{"compound": "Ba2Rh2Si5Ge", "space_group": "Amm2, orthorhombic", "method": "LAK", "remark": "doubtful: it includes the strain energy of another functional's geometry", "E_mix (ref. BaRhGe3 and BaRhSi3, both I4mm) [meV atom⁻¹]": -8.147}